## wurtzite AlN with Sc on 41.7% of the cation sites, (0001) film at +1% biaxial strain, one quasi-random Al28Sc20N48 cell, lowest unconstrained path found for polarization reversal in 48 formula units
HSE06 on r2SCAN+rVV10 geometries results
calculated band-gap energy (at the transition state): 3.43 eV

## the gas-phase dissociation Pt(CO)3(NH3) → Pt(CO)2(NH3) + CO
B2GP-PLYP-D3(BJ)//ωB97X-D3(BJ) results
remark: not checked against measurements
BDE(0 K): 0.76 eV

## bare Ru(0001), reaction SiMe2(tBu)(NMe2) → SiMe2(tBu)* + NMe2* (SiMe2(tBu)(NMe2) = (tert-butyl)(dimethylamino)dimethylsilane), 1.01 nm² cell, gas at 10 Pa
transition-state theory on optB88-vdW//r2SCAN+rVV10 results
remark: r2SCAN+rVV10 missed its lab check on sticking probabilities; a lower path may exist; crowded by its periodic images; with estimated vibrations
lg(k/s⁻¹) for the reaction starting from the adsorbed state, 250 °C: 0.2

## OH-terminated α-quartz SiO2(0001) (9.7 geminal silanols/nm²), etch step (*O)2Si(OH)2 + H2O(g) → (*O)Si(OH)3 + *OH (H2O breaking the Si-O back bond), 1.44 nm^2 surface supercell
transition-state theory on rev-vdW-DF2//r2SCAN+rVV10 results
remark: r2SCAN+rVV10 missed its lab check on barriers
log10 of the gas-surface reaction rate per open site in s⁻¹ at 1 Torr and 25 °C, gas phase as the initial state: -21.8
log10 of the gas-surface reaction rate per open site in s⁻¹ at 1 Torr and 250 °C, gas phase as the initial state: -11.6
log10 of the gas-surface reaction rate per open site in s⁻¹ at 1 Torr and 600 °C, gas phase as the initial state: -6.1
log10 k (k in s⁻¹) at 25 °C, starting from the adsorbed state: -19.0
log10 k (k in s⁻¹) at 250 °C, starting from the adsorbed state: -5.6
log10 k (k in s⁻¹) at 600 °C, starting from the adsorbed state: 1.5

## gas-phase dissociative ionization e⁻ + Cu(NH2)(acac) → Cu(acac)⁺ + NH2 + 2 e⁻, acac: acetylacetonato
PBE0-D3(BJ)//ωB97X-D3(BJ) results
remark: not checked against measurements
thermodynamic threshold (T = 0 K): 9.96 eV

## clean Mo(110), reaction [C6H5O]* + MoCl5 → Cl* + [C6H5O]MoCl4* at a full inhibitor layer of phenol (bound by phenol → C6H5O* + ½ H2; 2.6 per nm²), simulation cell cross-section 1.54 nm²
r2SCAN+rVV10 results
q_Bader of the reacting O atom at the transition state: -1.20 e
q_Bader of the reacting Cl atom at the transition state: -0.63 e

## the gas-phase dissociative ionization e⁻ + ZrCl3(OMe) → ZrCl2(OMe) + Cl⁺ + 2 e⁻
r2SCAN-D4//ωB97X-D3(BJ) results
remark: not checked against measurements
thermodynamic threshold (T = 0 K): 18.05 eV

## beta-Ga2O3, Ti–vacancy defect pair (Ti_Ga–Va_Ga), charge 0, spin 1, on the Ga site with 4 O at a mean 1.84 Å and the Ga site with 4 O at a mean 1.84 Å, about C2h symmetry, nucleus: O with 2 Ga at 1.98 Å, with the most spin, mean of 2 alike
hybrid DFT (HSE06) results
¹⁷O isotropic hyperfine coupling constant: -23.1 MHz
¹⁷O axial hyperfine parameter b with A∥ = a + 2b: -67.9 MHz
¹⁷O quadrupole coupling constant: -14.8 MHz
asymmetry parameter of the electric-field-gradient (EFG) tensor: 0.30
Voronoi spin population of the atom: 0.937 electrons
Ns↑ − Ns↓ in the atom's PAW sphere: 0.013 electrons

## a-InGaZnO4 at a low density of 4.75 g/cm³, Ga atom (bonded to 4 O; 3.00 Å from the defect) at an O vacancy (charge +2; the missing O was bonded to 1 In, 1 Ga and 1 Zn; nearest metals In at 2.4 Å, Zn at 2.5 Å, Ga at 3.0 Å, Ga at 3.4 Å and Zn at 3.8 Å)
DFT (r2SCAN) results
remark: not checked against measurements; a learned potential made the glass; includes a lasting rearrangement of the glass; without the cell's charged background, about 0.2 eV higher per unit of positive charge; with the core hole its sign may differ
initial-state Ga 1s core-level binding energy shift relative to the Ga average in the defect-free film: -0.18 eV
defect-induced initial-state shift in the Ga 1s binding energy of the same atom: -0.34 eV

## amorphous In-Ga-Zn-O (In:Ga:Zn = 2:1:3), O atom (bonded to 1 In and 3 Zn; 3.99 Å from the defect) at an O vacancy holding two H (charge +2; as one H on metal and a hydroxyl; the missing O was bonded to 1 In and 2 Zn; nearest metals Zn at 1.9 Å, In at 2.2 Å, Zn at 2.4 Å, In at 3.1 Å and Zn at 3.6 Å)
DFT (r2SCAN) results
remark: such values missed their lab check; a learned potential made the glass; the sign means little, as η is near 1
¹⁷O quadrupole coupling C_Q (eQV_zz/h): 1.59 MHz
EFG tensor asymmetry: 1

## gas-phase reaction Te(tBu)2 → Te(tBu) + tBu
a collision-limit estimate on CCSD(T)//PBE0-D3(BJ) results
remark: not checked against measurements; spin-orbit coupling is treated only roughly
upper bound on log10(k∞/s⁻¹) at 200 °C: -1.8
upper bound on log10(k∞/s⁻¹) at 300 °C: 2.0
upper bound on log10(k∞/s⁻¹) at 400 °C: 4.7

## AlN(10-10) with 1 ML NH2 atop surface Al and 1 ML H atop surface N (one per site), band of the symmetric N-H stretch of weakly hydrogen-bonded NH2 bonded to Al (6 modes per cell) at the reacting site before the step N-H* + HfCl4 → N-HfCl3* + HCl, supercell cross-section 0.9 nm²
r2SCAN+rVV10 results
mean harmonic wavenumber weighted by IR intensity: 3444 1/cm
ν̃_harm with H replaced by ²H: 2496 1/cm